Simulation summary

With MACE-MPA-0 (machine-learned potential), we obtain for Sn3Ge7C6 [#160] a lowest optical phonon at the zone centre (negative if imaginary) of 18.43 cm⁻¹.
With PET-OMAD-S (machine-learned potential), we obtain for zinc-blende gallium(III) antimonide ((001) plane strained biaxially by -2.4%, remaining dimensions unchanged) a lowest optical phonon at the zone centre (negative if imaginary) of 227.8 cm⁻¹.
With DFT-PBEsol, we obtain for AuCs5O2Te [#123] a lowest optical phonon at the zone centre (negative if imaginary) of 31.29 cm⁻¹, an onset of strong absorption (10 per μm) of 2.561 eV, a reflectance at 589 nm of 16.51 %, a refractive index at 589 nm of 2.367, an extinction coefficient at 589 nm of 0.060 and a refractive index at 193 nm of 1.565.
With SevenNet-0 (machine-learned potential), we obtain for Ni2CrCd5O8 [#123] a lowest optical phonon at the zone centre (negative if imaginary) of -159.4 cm⁻¹.
With MACE-MPA-0 (machine-learned potential), we obtain for Zn6FeIr [#25] (remark: not the ground state) a lowest optical phonon at the zone centre (negative if imaginary) of 63.23 cm⁻¹.
Calculations on Rh7W [#225] with PET-OMat-S (machine-learned potential) yield a lowest optical phonon at the zone centre (negative if imaginary) of 86.66 cm⁻¹.
Calculations on AlPt2Lu [#225] with PET-OMAD-S (machine-learned potential) yield a lowest optical phonon at the zone centre (negative if imaginary) of 58.07 cm⁻¹.
Calculations on Si [C2/m] with DFT-PBEsol yield a lowest optical phonon at the zone centre (negative if imaginary) of 67.20 cm⁻¹.
With PET-OMat-S (machine-learned potential), we obtain for Ag2USi2 [#129] a lowest optical phonon at the zone centre (negative if imaginary) of -75.60 cm⁻¹.
With SevenNet-0 (machine-learned potential), we obtain for Cu8Ta [#139] a lowest optical phonon at the zone centre (negative if imaginary) of 88.12 cm⁻¹.
Calculations on Ir2Pb5 [C2/c] with PET-OMat-S (machine-learned potential) yield a lowest optical phonon at the zone centre (negative if imaginary) of 27.03 cm⁻¹.
With PET-OMAD-S (machine-learned potential), we obtain for CaInCl3 [R3m] a lowest optical phonon at the zone centre (negative if imaginary) of 37.22 cm⁻¹.
With r²SCAN+D3(BJ), we obtain for C6H6N2O2Te [P-1] (at 2 GPa) a lowest optical phonon at the zone centre (negative if imaginary) of 41.37 cm⁻¹.
Calculations on C2H6Cd [#14] (pressurized to 4 GPa) with r²SCAN+D3(BJ) yield a lowest optical phonon at the zone centre (negative if imaginary) of 38.59 cm⁻¹.
With DFT-PBEsol, we obtain for Ni4Pd3Pt [#139] a lowest optical phonon at the zone centre (negative if imaginary) of 103.4 cm⁻¹.
Calculations on BaPbPCl [R3m] with optB88-vdW yield a lowest optical phonon at the zone centre (negative if imaginary) of 62.11 cm⁻¹.
With DFT-HSE06, we obtain for GaAlPt10As2 [#139] a lowest optical phonon at the zone centre (negative if imaginary) of 24.96 cm⁻¹.
Calculations on SbAlPAs [#8] with MACE-MPA-0 (machine-learned potential) yield a lowest optical phonon at the zone centre (negative if imaginary) of 47.54 cm⁻¹.
With HSE06+D3(BJ), we obtain for C5H5N3O [P-1] a lowest optical phonon at the zone centre (negative if imaginary) of 55.88 cm⁻¹.
With SevenNet-l3i5 (machine-learned potential), we obtain for Ga12Fe [#204] a lowest optical phonon at the zone centre (negative if imaginary) of -109.8 cm⁻¹.
With PET-MAD-S 1.6 (machine-learned potential), we obtain for HfPbSe3 [#38] a lowest optical phonon at the zone centre (negative if imaginary) of -40.62 cm⁻¹.
With DFT (LDA), we obtain for CsLiZnTe2 [I-4m2] a lowest optical phonon at the zone centre (negative if imaginary) of 64.61 cm⁻¹.
With DFT-PBEsol, we obtain for CeLi2In [P4/mmm] a lowest optical phonon at the zone centre (negative if imaginary) of 52.18 cm⁻¹.
With DFT-PBEsol, we obtain for VPdCoNi [Pmmm] a lowest optical phonon at the zone centre (negative if imaginary) of 69.88 cm⁻¹.
Calculations on HgCd4S4Te [#44] with Stillinger-Weber (force field) yield a lowest optical phonon at the zone centre (negative if imaginary) of 50.36 cm⁻¹.
Calculations on ZnMgSe2 [#187] (+1% uniaxial strain parallel to [0001]) with DFT (LDA) yield a lowest optical phonon at the zone centre (negative if imaginary) of -89.08 cm⁻¹.
Calculations on Cd2SrCl6 [#12] with SevenNet-l3i5+D3(BJ) (machine-learned potential) yield a lowest optical phonon at the zone centre (negative if imaginary) of 38.38 cm⁻¹.
With DFT-PBEsol, we obtain for AlGaAs2 [#26] a lowest optical phonon at the zone centre (negative if imaginary) of 56.43 cm⁻¹.
With GFN1-xTB (tight binding), we obtain for GaIn4BN6 [#143] a lowest optical phonon at the zone centre (negative if imaginary) of 83.69 cm⁻¹.
With MACE-MPA-0 (machine-learned potential), we obtain for MnCo4Fe5 [#123] a lowest optical phonon at the zone centre (negative if imaginary) of 90.85 cm⁻¹.
With MACE-MPA-0 (machine-learned potential), we obtain for GaCuV2 [#40] a lowest optical phonon at the zone centre (negative if imaginary) of 76.65 cm⁻¹.
Calculations on Co4MnV5 [#123] with MACE-MPA-0 (machine-learned potential) (remark: doubtful: it relaxed to a cell whose proportions differ from the given one's by over 8%) yield a lowest optical phonon at the zone centre (negative if imaginary) of 69.34 cm⁻¹.